{"compound": "free-standing (001) slab of tetragonal (P42/nmc) HfO₂ with 6 cation layers", "system": "Miller indices referred to a 3.6 × 3.6 × 5.2 Å cell, 2 NH₃ adsorbed per 25 Å² surface cell on each side", "method": "one-shot HSE06 on r2SCAN+rVV10 orbitals and geometries", "remark": "not checked against measurements; it may have no barrier to the lower form; sensitive to the arrangement of H; only metastable; the k-mesh can miss a band edge", "mean IE of the two faces [eV]": 5.08}
{"compound": "freestanding (001)-oriented film of θ-phase Al₂O₃ (C2/m, 6 cation layers thick)", "system": "indexed on a 11.8 × 2.9 × 5.6 Å cell, 2×1 cell, with 2 × (O replaced by 2 F) on each face per 34 Å² cell", "method": "one-shot HSE06 on r2SCAN+rVV10 orbitals and geometries", "remark": "not checked against measurements; the k-mesh can miss a band edge", "mean IE of the two faces [eV]": 11.07, "electron affinity E_vac − E_C (avg. of both sides) [eV]": 4.22, "computed band-gap energy (counting any surface states) [eV]": 6.85}
{"compound": "free-standing (101) slab of tetragonal (P42/nmc) ZrO₂ with 4 cation layers", "system": "orientation given in the axes of a 3.6 × 3.6 × 5.2 Å cell, both faces clean", "method": "HSE06 on r2SCAN+rVV10 geometries", "remark": "not checked against measurements; the k-mesh can miss a band edge", "mean IE of the two faces [eV]": 7.83, "electron affinity E_vac − E_C (avg. of both sides) [eV]": 2.49, "computed band-gap energy (counting any surface states) [eV]": 5.34}
{"compound": "free-standing (110) slab of tetragonal (P42/nmc) Hf₀.₅Zr₀.₅O₂ with 8 cation layers", "system": "pristine surface, alternating planes of hafnium and zirconium, indexed using lattice parameters 3.6, 3.6 and 5.2 Å", "method": "r2SCAN+rVV10", "remark": "the same calculation in HSE06 missed its lab check; it may have no barrier to the lower form; only metastable; the k-mesh can miss a band edge", "depth of the bulk valence band maximum below the average of the two surface vacuum levels [eV]": 7.99}
{"compound": "freestanding (100) film of cubic-phase CeO₂ (fluorite, space group Fm-3m) with a thickness of 6 cation layers", "system": "1 NH₃ adsorbed on each surface per 29 Å² cell", "method": "one-shot HSE06 on r2SCAN+rVV10 orbitals and geometries", "remark": "not checked against measurements; sensitive to the arrangement of H; the k-mesh can miss a band edge", "mean IE of the two faces [eV]": 6.23}
{"compound": "free-standing SnO₂(100) thin film (rutile, P42/mnm, 6 cation layers)", "system": "(2×1) cell, 2 NH₃(ads)/30 Å² on each side", "method": "one-shot HSE06 on r2SCAN+rVV10 orbitals and geometries", "remark": "this method missed its lab check; sensitive to the arrangement of H; the k-mesh can miss a band edge", "depth of the bulk valence band maximum below the average of the two surface vacuum levels [eV]": 5.72}
{"compound": "free-standing GeO₂(100) thin film (rutile, P42/mnm, 4 cation layers)", "system": "clean surface", "method": "r2SCAN+rVV10", "remark": "the same calculation in HSE06 missed its lab check; the k-mesh can miss a band edge", "depth of the bulk valence band maximum below the average of the two surface vacuum levels [eV]": 8.59}
{"compound": "unsupported (112) thin film of I41/amd anatase TiO₂ with a thickness of 6 metal-atom layers", "system": "1 HF adsorbed on each surface per 29 Å² cell", "method": "r2SCAN+rVV10", "remark": "the same calculation in HSE06 missed its lab check; sensitive to the arrangement of H; the k-mesh can miss a band edge", "depth of the bulk valence band maximum below the average of the two surface vacuum levels [eV]": 8.29}
{"compound": "free-standing wurtzite (P6_3mc) AlN(11-20) slab with 10 cation layers", "system": "in-plane lattice constants optimized, areas taken before relaxation, unpassivated", "method": "r2SCAN+rVV10", "remark": "not checked against measurements; the k-mesh can miss a band edge", "mean IE of the two faces [eV]": 6.09, "electron affinity E_vac − E_C (avg. of both sides) [eV]": 2.39, "computed band-gap energy (counting any surface states) [eV]": 3.70}
{"compound": "free-standing (10-11) film of 6 cation layers cut from hexagonal (P-3m1) La2O3", "system": "orientation given in the axes of a 3.9 × 3.9 × 6.1 Å cell, both faces clean", "method": "HSE06 on r2SCAN+rVV10 geometries", "remark": "this method missed its lab check; the k-mesh can miss a band edge", "depth of the bulk valence band maximum below the average of the two surface vacuum levels [eV]": 2.80}